Computed values

When an In atom (bonded to 5 O at 2.04 to 2.19 Å) in amorphous In-Zn oxide (In:Zn = 2:1) (defect-free, quenched sample 3) is calculated with r2SCAN with semicore states (remark: such values missed their lab check, which had only other elements; a learned potential made the glass), the ¹¹⁵In NMR quadrupolar coupling parameter C_Q is 355 MHz. When an In atom (bonded to 6 O; 2.63 Å from the defect) at interstitial H (charge +1; as a hydroxyl; nearest metals Ga at 2.3 Å, In at 2.4 Å, In at 2.6 Å, Ga at 2.7 Å and In at 2.9 Å) in amorphous In-Ga-O with In:Ga = 1:2 is calculated with r²SCAN (remark: such values missed their lab check, which had only other elements; a learned potential made the glass), the ¹¹⁵In NMR quadrupolar coupling parameter C_Q is -142 MHz and the quadrupolar asymmetry parameter η_Q is 0.81. When an In atom (bonded to 5 O at 2.07 to 2.24 Å) in amorphous In-Ga-Zn-O (In:Ga:Zn = 3:2:1) (quenched, defect-free, sample ID 7) is calculated with LAK on r2SCAN geometries (remark: such values missed their lab check, which had only other elements; a learned potential made the glass), the ¹¹⁵In NMR quadrupolar coupling parameter C_Q is 345 MHz. When an In atom (bonded to 6 O; 3.80 Å from the defect) at interstitial H (charge -1; as H on metal; nearest metals Zn at 1.6 Å, In at 2.3 Å, In at 2.6 Å, Zn at 3.7 Å and Ga at 3.7 Å) in amorphous In-Ga-Zn-O (In:Ga:Zn = 3:1:1) is calculated with HSE06 on r2SCAN geometries (remark: such values missed their lab check, which had only other elements; a learned potential made the glass; usually not the lowest form at this charge; includes a lasting rearrangement of the glass), the ¹¹⁵In NMR quadrupolar coupling parameter C_Q is -185 MHz. We ran LAK on r2SCAN geometries on an In atom (bonded to 6 O; 3.83 Å from the defect) at an O vacancy (charge 0; the missing O was bonded to 2 In and 2 Zn; nearest metals In at 1.6 Å, Zn at 1.9 Å, In at 2.2 Å, Zn at 2.7 Å and In at 3.8 Å) in amorphous In-Zn-O with In:Zn = 5:1 (remark: such values missed their lab check, which had only other elements; a learned potential made the glass; it may ionize in a larger cell) and found that its ¹¹⁵In NMR quadrupolar coupling parameter C_Q is -178 MHz. We ran LAK on r2SCAN geometries on an In atom (with a share of the trapped electrons; neighbours O at 2.18, 2.20, 2.29, 2.33 and 2.41 Å; nearest metal In at 3.11 Å; 1.89 Å from the defect) at an O vacancy with one H 2.6 Å away (charge -1; as H on metal; the missing O was bonded to 2 In and 1 Zn; the metals nearest to the vacant site are In at 1.5 Å, In at 1.9 Å, Zn at 3.3 Å, Zn at 3.4 Å and Zn at 3.5 Å) in amorphous InGaZnO4 with a low mass density of 5.53 g cm⁻³ (remark: such values missed their lab check, which had only other elements; a learned potential made the glass; the structure isn't a minimum in HSE06; metals trap two of the electrons, and in HSE06 such forms are almost never as stable as charge +1) and found that its ¹¹⁵In NMR quadrupolar coupling parameter C_Q is 160 MHz and its quadrupolar asymmetry parameter η_Q is 0.77. We ran LAK on r2SCAN geometries on an In atom (with a share of the trapped electrons; neighbours O at 2.18, 2.18, 2.20, 2.20 and 2.47 Å; nearest metal In at 2.89 Å; 1.91 Å from the defect) at an O vacancy (charge 0; the missing O was bonded to 2 In and 2 Zn; nearest metals In at 1.6 Å, In at 1.9 Å, Zn at 2.3 Å, Zn at 2.7 Å and Zn at 2.9 Å) in amorphous In-Ga-Zn-O (In:Ga:Zn = 5:1:6) (remark: such values missed their lab check, which had only other elements; a learned potential made the glass) and found that its ¹¹⁵In NMR quadrupolar coupling parameter C_Q is 132 MHz and its quadrupolar asymmetry parameter η_Q is 0.68. We ran r2SCAN with semicore states on an In atom (bonded to 6 O at 2.12 to 2.32 Å) in amorphous In-Ga oxide (In:Ga = 2:1) (defect-free, quenched sample 7) (remark: such values missed their lab check, which had only other elements; a learned potential made the glass; the sign means little, as η is near 1) and found that its ¹¹⁵In NMR quadrupolar coupling parameter C_Q is -216 MHz. When an In atom (bonded to 5 O; 3.83 Å from the defect) at interstitial H (charge -1; as a hydroxyl; nearest metals Zn at 2.6 Å, In at 2.6 Å, Ga at 2.6 Å, Zn at 2.6 Å and Ga at 2.7 Å) in amorphous In-Ga-Zn-O (In:Ga:Zn = 5:1:3) is calculated with LAK on r2SCAN geometries (remark: such values missed their lab check, which had only other elements; a learned potential made the glass; it may ionize in a larger cell; metals trap two of the electrons, and in HSE06 such forms are almost never as stable as charge +1; includes a lasting rearrangement of the glass), the ¹¹⁵In NMR quadrupolar coupling parameter C_Q is 256 MHz. When an In atom (bonded to 5 O; 3.94 Å from the defect) at an O vacancy holding one H (charge -1; as H on metal; the missing O was bonded to 1 In and 2 Ga; nearest metals Ga at 1.6 Å, Ga at 1.6 Å, In at 2.3 Å, In at 3.4 Å and Ga at 3.6 Å) in amorphous In-Ga-O with In:Ga = 1:1 is calculated with r²SCAN (remark: such values missed their lab check, which had only other elements; a learned potential made the glass; metals trap two of the electrons, and in HSE06 such forms are almost never as stable as charge +1), the ¹¹⁵In NMR quadrupolar coupling parameter C_Q is -309 MHz and the quadrupolar asymmetry parameter η_Q is 0.59. We ran LAK on r2SCAN geometries on an In atom (with a share of the trapped electrons; neighbours O at 2.14, 2.17, 2.24 and 2.24 Å; nearest metal In at 3.09 Å; 1.69 Å from the defect) at an O vacancy (charge 0; the missing O was bonded to 4 In; nearest metals In at 1.7 Å, In at 2.0 Å, In at 2.3 Å, In at 2.7 Å and In at 3.4 Å) in glassy In2O3 (remark: such values missed their lab check, which had only other elements; a learned potential made the glass) and found that its ¹¹⁵In NMR quadrupolar coupling parameter C_Q is 146 MHz and its quadrupolar asymmetry parameter η_Q is 0.58. When an In atom (bonded to 5 O; to 6 O without the defect; 2.36 Å from the defect) at interstitial H (charge -1; as a hydroxyl; nearest metals Zn at 2.2 Å, In at 2.4 Å, In at 2.6 Å, Zn at 2.7 Å and Zn at 2.8 Å) in amorphous In-Ga-Zn-O (In:Ga:Zn = 2:1:3) is calculated with r²SCAN (remark: such values missed their lab check, which had only other elements; a learned potential made the glass; it may ionize in a larger cell; metals trap two of the electrons, and in HSE06 such forms are almost never as stable as charge +1), the ¹¹⁵In NMR quadrupolar coupling parameter C_Q is -133 MHz and the quadrupolar asymmetry parameter η_Q is 0.75. We ran LAK on r2SCAN geometries on an In atom (bonded to 4 O; to 5 O without the defect; 2.19 Å from the defect) at an O vacancy (charge 0; the missing O was bonded to 2 In and 2 Ga; nearest metals Ga at 1.6 Å, In at 2.0 Å, In at 2.2 Å, Ga at 2.2 Å and Zn at 3.5 Å) in amorphous In-Ga-Zn oxide (In:Ga:Zn = 2:3:1) (remark: such values missed their lab check, which had only other elements; a learned potential made the glass) and found that its ¹¹⁵In NMR quadrupolar coupling parameter C_Q is 312 MHz. We ran r2SCAN with semicore states on an In atom (bonded to 5 O at 2.06 to 2.47 Å) in amorphous In-Ga-Zn-O (In:Ga:Zn = 4:1:1) (quenched, defect-free, sample ID 5) (remark: such values missed their lab check, which had only other elements; a learned potential made the glass) and found that its ¹¹⁵In NMR quadrupolar coupling parameter C_Q is 314 MHz. We ran r²SCAN on an In atom (with a share of the trapped electrons; neighbours O at 2.15, 2.16, 2.19, 2.39 and 2.43 Å; nearest metal In at 2.84 Å; 3.07 Å from the defect) at interstitial H (charge -1; as a hydroxyl; nearest metals Zn at 2.7 Å, In at 2.7 Å, In at 3.1 Å, Zn at 3.2 Å and Ga at 3.3 Å) in amorphous In-Ga-Zn oxide (In:Ga:Zn = 1:4:1) (remark: such values missed their lab check, which had only other elements; a learned potential made the glass; metals trap two of the electrons, and in HSE06 such forms are almost never as stable as charge +1) and found that its ¹¹⁵In NMR quadrupolar coupling parameter C_Q is 202 MHz and its quadrupolar asymmetry parameter η_Q is 0.80. We ran r²SCAN on an In atom (neighbours O at 2.04, 2.09, 2.09, 2.21 and 2.26 Å; nearest metal Zn at 2.94 Å; 2.78 Å from the defect) at interstitial H (charge +1; as a hydroxyl; nearest metals Zn at 2.3 Å, Zn at 2.4 Å, Zn at 2.5 Å, In at 2.6 Å and Zn at 2.7 Å) in amorphous In-Zn-O with In:Zn = 1:2 (remark: such values missed their lab check, which had only other elements; a learned potential made the glass; includes a lasting rearrangement of the glass; the sign means little, as η is near 1) and found that its ¹¹⁵In NMR quadrupolar coupling parameter C_Q is 233 MHz and its quadrupolar asymmetry parameter η_Q is 0.98. When an In atom (neighbours O at 2.08, 2.14, 2.24 and 2.28 Å; H at 1.87 Å; nearest metal In at 3.12 Å; 1.87 Å from the defect) at an O vacancy holding one H (charge +1; as H on metal; the missing O was bonded to 3 In and 1 Zn; nearest metals In at 2.2 Å, In at 2.3 Å, Zn at 2.7 Å, In at 2.7 Å and Zn at 3.6 Å) in amorphous In-Ga-Zn oxide (In:Ga:Zn = 10:1:1) is calculated with LAK on r2SCAN geometries (remark: such values missed their lab check, which had only other elements; a learned potential made the glass), the ¹¹⁵In NMR quadrupolar coupling parameter C_Q is 138 MHz and the quadrupolar asymmetry parameter η_Q is 0.59. When an In atom (bonded to 4 O; 3.74 Å from the defect) at an O vacancy holding one H (charge +1; as H on metal; the missing O was bonded to 2 Ga and 1 Zn; nearest metals Ga at 1.8 Å, Zn at 2.2 Å, Ga at 2.9 Å, Zn at 3.1 Å and Zn at 3.2 Å) in amorphous In-Ga-Zn-O (In:Ga:Zn = 1:1:2) is calculated with r²SCAN (remark: such values missed their lab check, which had only other elements; a learned potential made the glass; includes a lasting rearrangement of the glass; the sign means little, as η is near 1), the ¹¹⁵In NMR quadrupolar coupling parameter C_Q is 266 MHz and the quadrupolar asymmetry parameter η_Q is 0.96. When an In atom (bonded to 6 O at 2.10 to 2.32 Å) in amorphous In-Ga-Zn oxide (In:Ga:Zn = 2:1:1) (defect-free, quenched sample 8) is calculated with LAK on r2SCAN geometries (remark: such values missed their lab check, which had only other elements; a learned potential made the glass), the ¹¹⁵In NMR quadrupolar coupling parameter C_Q is 53 MHz. When an In atom (bonded to 5 O and 1 H; to 5 O without the defect; 2.08 Å from the defect) at an O vacancy holding one H (charge -1; as H on metal; the missing O was bonded to 3 In and 1 Zn; nearest metals In at 2.0 Å, In at 2.0 Å, Zn at 2.3 Å, In at 2.7 Å and Zn at 3.2 Å) in amorphous In-Ga-Zn-O (In:Ga:Zn = 4:2:3) is calculated with r²SCAN (remark: such values missed their lab check, which had only other elements; a learned potential made the glass; it may ionize in a larger cell; metals trap two of the electrons, and in HSE06 such forms are almost never as stable as charge +1), the ¹¹⁵In NMR quadrupolar coupling parameter C_Q is 194 MHz and the quadrupolar asymmetry parameter η_Q is 0.86. When an In atom (bonded to 5 O; 3.80 Å from the defect) at interstitial H (charge -1; as H on metal; nearest metals In at 1.8 Å, Ga at 2.5 Å, Ga at 2.7 Å, Ga at 2.9 Å and Ga at 3.0 Å) in amorphous In-Ga-O with In:Ga = 1:5 is calculated with HSE06 on r2SCAN geometries (remark: such values missed their lab check, which had only other elements; a learned potential made the glass; usually not the lowest form at this charge), the ¹¹⁵In NMR quadrupolar coupling parameter C_Q is 314 MHz. When an In atom (bonded to 5 O; to 6 O without the defect; 2.52 Å from the defect) at an O vacancy with one H 2.6 Å away (charge -1; as H on metal; the missing O was bonded to 3 In; the metals nearest to the vacant site are In at 1.6 Å, In at 2.2 Å, In at 2.5 Å, In at 2.8 Å and Ga at 3.0 Å) in amorphous In-Ga-O with In:Ga = 3:1 is calculated with r²SCAN (remark: such values missed their lab check, which had only other elements; a learned potential made the glass; it may ionize in a larger cell; metals trap two of the electrons, and in HSE06 such forms are almost never as stable as charge +1), the ¹¹⁵In NMR quadrupolar coupling parameter C_Q is 237 MHz and the quadrupolar asymmetry parameter η_Q is 0.58.